Ni2Ta4S11O in Cm, monoclinic was studied in DFT (r2SCAN), where its DOS within ~0.4 eV of EF equals 0.409 states/eV per atom and its highest Γ-point phonon frequency of the simulation cell equals 695.5 cm⁻¹.
Within r²SCAN+D3(BJ)-ATM, LaZrBiO6 in P312, trigonal is found to have a lowest zone-centre optic mode frequency (negative when imaginary) of 78.33 cm⁻¹, an average ε∞ of 4.444, a long-wavelength refractive index n∞ averaged over polarisation directions of 2.108 and an optical birefringence (extraordinary minus ordinary) of -0.239.